{"compound": "F2 on Si(100)-(2×1) with each dimer atom capped by a single F", "system": "coverage 0.85 per nm², reacted: split into 2 × F (on Si), 1 F-F bond opened", "method": "ωB97M-V//r2SCAN+rVV10", "remark": "not checked against measurements; other products may be lower", "reactive adsorption energy from the gas (negative if exothermic) [eV]": -8.64}